First-principles data

Crystal & Space group & Method & Calculated band gap [eV] \\
\hline
Ca4P2BrI & R-3m & DFT-PBEsol & 1.5 \\
C7H7NO2Te4 & P2_1/c & rMS-RPBEl & 0.7 \\